First-principles data

HSE06 predicts that a pair made of a substitutional nitrogen impurity at the oxygen site and a substitutional nitrogen impurity at the oxygen site (NO–NO) in baddeleyite-type HfO$_2$ (charge -1, spin 1/2, on the O site with 4 Hf at a mean 2.20 Å and the O site with 4 Hf at a mean 2.20 Å, about Ci symmetry, nucleus: O with 3 Hf at 2.04 to 2.15 Å, 2.97 Å from the atom with the most spin, mean of 2 alike) (remark: this charge is never the stable one) has a ¹⁷O A$_{iso}$ of -2.33 MHz, an anisotropic ¹⁷O hyperfine coupling constant b (A∥ = a + 2b) of -2.11 MHz, a ¹⁷O quadrupolar coupling constant C$_Q$ of -0.74 MHz, a η$_{EFG}$ of 0.67, a net spin within the atom's Voronoi cell of 0.013 electrons and a spin-up minus spin-down p occupation in the atom's PAW sphere of 0.010 electrons.

ωB97X-D3(BJ) gives the TS for gas-phase activation of NH3 by IrCl3 via oxidative addition to form IrH(NH2)Cl3 (reaction path with spin multiplicity 1) (remark: spin-contaminated) an imaginary frequency magnitude of 1312 1/cm, a Cl–N distance for the extra bond between the two reactants of 4.19 angstrom, a MBO of the extra Cl–N bond between the two reactants of 0.12, a Hirshfeld charge of the first reactant fragment of -0.25 e and a magnitude of the net spin population on the first reactant's atoms of 0.43.

HSE06 on r2SCAN geometries gives InP (F-43m) with Be on 3.7% of the In sites (7.3×10²⁰ cm⁻³) (periodic array of neutral dopants, at the undoped r2SCAN+rVV10 lattice, no spin-orbit coupling) (remark: not checked against measurements) a Fermi level position below the valence band maximum of the undoped host at the same hole concentration with a jellium background of 0.211 eV.

r2SCAN+rVV10 gives one Ar atom in hydrogenated amorphous silicon, with 10% H (modelled as H12Si108) (at one cell's lowest site, centred 2.31 Å from the nearest atom of the undisturbed glass, closest contact Ar to H 2.47 Å, at rest) (remark: a learned potential made the glass) a q$_{Bader}$(Ar) of -0.04 e, a maximum displacement magnitude among the glass matrix atoms of 0.19 angstrom and a glass strain energy of 0.08 eV.

r2SCAN+rVV10 gives CaTiO$_3$ perovskite (1 Al replacing Ti, 1 H interstitial, 8-f.u. cell) (lowest arrangement found, stress-free, space group P1, pseudocubic axes a ≤ b ≤ c) (remark: this method missed its lab check; the cell is polar, so this may be a frozen ferroelectric's response) a frequency of the soft mode polarized along a of 95 1/cm, a soft TO mode frequency for E ∥ b of 77 1/cm, a c-axis soft-mode frequency of 77 1/cm, a fractional soft-mode contribution to ε$_{ion}$ along a of 0.09, a b-axis soft-mode contribution normalized to the b-axis ionic dielectric constant of 0.36 and a Δε$_{soft}$/ε$_{ion}$ along c of 0.21.

PBE0-D3(BJ)//ωB97X-D3(BJ) predicts that the gas-phase dissociative ionization e⁻ + GeCpCl3 → GeCl3 + Cp⁺ + 2 e⁻ (remark: not checked against measurements) has a thermodynamic threshold energy at 0 K of 10.72 eV.

r2SCAN+rVV10 gives a full inhibitor layer of (dimethylamino)dimethyl(octyl)silane (bound by SiMe2(nOct)(NMe2) → SiC12H28N* + ½ H2) on Cu(111) (clean surface) (1.48 nm² cell, 1.3 molecules per nm²) a largest pinhole diameter after desorption of the least strongly bound molecule of 6.5 angstrom, a covered area fraction (van der Waals spheres) of 0.96, a diameter of the largest opening between the molecules of 1.1 angstrom and an average elevation of the molecules' outermost atoms above the surface of 7.3 angstrom.

RPBE//r2SCAN+rVV10 gives the reaction SiH2Cl2(g) → SiH2Cl* + Cl* (dissociative adsorption) at the two atoms of one dimer (bare Si and bare Si) on Si(001)-(2×1) with spectator H adatoms and a single As atom buried directly below the reaction site (2.36 nm² cell) (remark: r2SCAN+rVV10 missed its lab check on barriers; a barrierless path may exist) an E$_a$ from the adsorbed state of 0.42 eV, a transition state energy with respect to the isolated reactants of 0.66 eV, an activation energy of the reverse reaction of 1.45 eV and an energetic span of the reaction path (largest rise from any state to a later one) of 0.66 eV.

HSE06 on r2SCAN geometries gives an O atom (bonded to 1 In and 2 Ga; 3.03 Å from the defect) at an O vacancy holding one H (charge -1; as H on metal; the missing O was bonded to 1 In and 2 Ga; nearest metals Ga at 1.6 Å, Ga at 1.8 Å, In at 2.3 Å, Zn at 3.2 Å and Zn at 3.2 Å) in amorphous InGaZnO4 of low density (4.75 g/cm³) (remark: such values missed their lab check; a learned potential made the glass; metals trap two of the electrons, and in HSE06 such forms are almost never as stable as charge +1) a ¹⁷O C_Q of 3.82 MHz.

r²SCAN predicts that Ga on Al's site in alpha-Al2O3 (R-3c) (charge 0) (remark: such values missed their lab check) has a ΔE$_B$(O 1s) relative to the perfect crystal (initial state, mean of 3 atoms 1.9 Å from the defect centre) of 0.24 eV, a ΔE$_B$(O 1s) relative to the perfect crystal (initial state, mean of 3 atoms 2.1 Å from the defect centre) of 0.04 eV, a ΔE$_B$(O 1s) relative to the perfect crystal (initial state, mean of 3 atoms 3.2 Å from the defect centre) of 0.02 eV and a ΔE$_B$(O 1s) relative to the perfect crystal (initial state, mean of 3 atoms 5.0 Å from the defect centre) of 0.04 eV.

r2SCAN+rVV10 gives the band of the bend of GeH bonded to two Ge (the higher in wavenumber of 2 such; one mode per cell) at the reacting site after the step GeH3* → GeH* + H2(g) (at the two atoms of one dimer (Ge-GeH3 and Ge-H)) on otherwise H-covered Ge(001)-2×1 (2.6 nm² cell) (remark: the product may have lower forms) a harmonic normal-mode frequency of 625 1/cm and a harmonic wavenumber after deuteration (H → D) of 445 1/cm.

r2SCAN with a full core hole predicts that an O atom (neighbours Zn at 1.90 Å (which has 4 O), Zn at 2.03 Å (5 O), In at 2.19 Å (5 O), In at 2.29 Å (5 O)) in amorphous In-Ga-Zn oxide (In:Ga:Zn = 3:1:2) (defect-free, quenched sample 1, 1 eV broadening, energy scale calibrated to ZnO's measured peak) (remark: such values missed their lab check; a learned potential made the glass) has an O K-edge absorption threshold (taken at a cross-section of 0.25 Mb) of 531.54 eV, an O K-edge absorption centroid position in the 528–548 eV window of 538.50 eV, an energy of the 1st of 3 peaks in the oxygen K-edge X-ray absorption spectrum of 533.2 eV, a photon energy of O K-edge absorption peak 2 of 3 of 538.4 eV and an O K-edge absorption peak energy (3rd of 3 peaks) of 546.8 eV.